Computed values

[DFT (LDA)] LiO (dilithium peroxide) [Pnma] (remark: doubtful: it includes the strain energy of another functional's geometry): energy of formation = -1.6 eV per atom [expt.: Li2O2 (P63/mmc): formation enthalpy -634.3 kJ/mol (298.15 K)]
[DFT-PBEsol] Cu2Zr6PN [C2/m]: energy of formation = -0.8 eV per atom